First-principles data

La4Mg3Rh2 (P2/m); r²SCAN; elastic constant C46 -0.1 GPa
tetragonal CoRuScTa (P4mm); r²SCAN; magnitude of the spin contribution to the cobalt magnetic moment in the presence of SOC 1.45 μ_B; net spin moment with SOC 1.10 μB per formula unit
C13H11NO3S (P-1); r2SCAN+rVV10; electron band mass 44.00 m_0
Ba2(C2HO4)2(C2O4)·2H2O (P21/c); r2SCAN+rVV10; O 2p orbital occupancy per atom 4.8; oxygen 2p band centre (filled states only, valence band top at zero) -3.50 eV